formula & space group & system & theory & result \\
\hline
Ni$_{2}$B (dinickel boride) & Pnma & (001) surface plane, 9.3 Å slab & r2SCAN+rVV10 & DOS near E$_{F}$ (about ±0.2 eV) 0.562 states/eV per atom \\
CaGe$_{2}$O$_{5}$ & P-1 & point defect $\mathrm{As_{Ge}}$ (site 3 of 3), substitution level 1/8 & HSE06 & substitutional energy 3.14 eV \\
BaPd$_{2}$Au & R-3m & - & HISS & DOS near E$_{F}$ (about ±0.2 eV) 0.249 states/eV per atom; average Fermi velocity 10.91 10⁵ m/s \\
ZnTa$_{2}$O$_{6}$ (zinc tantalate) & P4$_{2}$/mnm & (100) surface plane, 4.7 Å slab & vdW-DF3-opt2 & E$_{vac}$ − E$_{VBM}$ 7.79 eV \\